DFT results

| formula | symmetry | case | theory | remark | calculated band gap [eV] |
|---|---|---|---|---|---|
| Rb2TiWN4 | I-4 | - | LAK | - | 2.23 |
| Mg$_4$Pb$_4$Te$_3$SSe$_4$ | P1 | - | GLLB-SC | - | 1.47 |
| CsK$_2$MnO$_4$ | I-42m | - | RS-DDH | - | 5.20 |
| HfCr$_2$N | Cm | - | MS-B86bl | doubtful | 0.00 |
| CdSbO$_2$F | P2$_1$/m | -1% strain applied along the [010] axis | HSE06+D3 | - | 3.09 |
| Ag$_3$Ru$_4$ | R-3m | - | GGA-PBEsol | - | 0.00 |
| wurtzstannite CZTS | - | pressure: 4 GPa | M08-HX | - | 4.40 |
| MgZn$_3$Se$_3$Te | P3m1 | - | DFT-LDA | - | 0.42 |